Task: estimate the r²SCAN+rVV10 result for the thallium hafnium oxide Tl2HfO3 (P21/m, No. 11).
Answer: theoretical least direct gap 2.07 eV and theoretical band gap with spin-orbit coupling 1.59 eV

Task: estimate the hybrid DFT (HSE06) result for pharmacolite (CaHAsO4·2H2O).
Answer: theoretical least direct gap 6.34 eV and theoretical band gap with spin-orbit coupling 6.33 eV

Task: estimate the hybrid DFT (HSE06) result for BaLaGaS4 (P21/m).
Answer: theoretical least direct gap 2.75 eV and theoretical band gap with spin-orbit coupling 2.49 eV

Q: What does hybrid DFT (HSE06) give for CsBe2(HPO4)(PO4) (P-1, No. 2)?
A: The theoretical least direct gap is 7.56 eV and the theoretical band gap with spin-orbit coupling is 7.56 eV.

Q: What does hybrid DFT (HSE06) give for the sodium lead uranium telluride Na2PbUTe4 (P2/m, No. 10)?
A: The theoretical least direct gap is 1.36 eV.

Task: estimate the r²SCAN+rVV10 result for Cs2SnBr2Cl2 (I4/mmm, No. 139).
Answer: theoretical least direct gap 1.60 eV and theoretical band gap with spin-orbit coupling 1.43 eV

Task: estimate the hybrid DFT (HSE06) result for C17H11N3O3 (P21).
Answer: theoretical least direct gap 2.73 eV and theoretical band gap with spin-orbit coupling 2.69 eV

Q: What does hybrid DFT (HSE06) give for the scandium titanium tantalum oxide ScTiTaO6 (P42nm, No. 102)?
A: The theoretical least direct gap is 4.02 eV, the theoretical band gap with spin-orbit coupling is 3.91 eV and the theoretical least direct gap with spin-orbit coupling is 4.01 eV.

Task: estimate the hybrid DFT (HSE06) result for the potassium uranium sulfide K4US5 (I4, No. 79).
Answer: theoretical least direct gap 2.31 eV, theoretical band gap with spin-orbit coupling 1.79 eV and theoretical least direct gap with spin-orbit coupling 1.92 eV

Task: estimate the hybrid DFT (HSE06) result for the lithium neptunium fluoride LiNpF6 (Fm-3m, No. 225).
Answer: theoretical least direct gap 3.44 eV

Q: What does hybrid DFT (HSE06) give for K5PoO6 (C2/m, No. 12)?
A: The theoretical least direct gap is 0.58 eV.

Task: estimate the hybrid DFT (HSE06) result for the sodium lithium iron fluoride Na4LiFeF8 (Cmmm, No. 65).
Answer: theoretical least direct gap 5.94 eV

Q: What does hybrid DFT (HSE06) give for Tl2Hf(BO3)2 (R-3m)?
A: The theoretical least direct gap is 4.82 eV, the theoretical band gap with spin-orbit coupling is 4.52 eV and the theoretical least direct gap with spin-orbit coupling is 4.64 eV.

Task: estimate the hybrid DFT (HSE06) result for C8H18F6O6P2S2 (R-3m, No. 166).
Answer: theoretical least direct gap 6.85 eV and theoretical band gap with spin-orbit coupling 6.82 eV

Task: estimate the hybrid DFT (HSE06) result for K3La2PrS6 (C2/m) (remark: 4f levels left out).
Answer: theoretical least direct gap 3.48 eV

Q: What does hybrid DFT (HSE06) give for the potassium neptunium tin chloride KNpSn2Cl8 (P-1, No. 2)?
A: The theoretical least direct gap is 3.32 eV.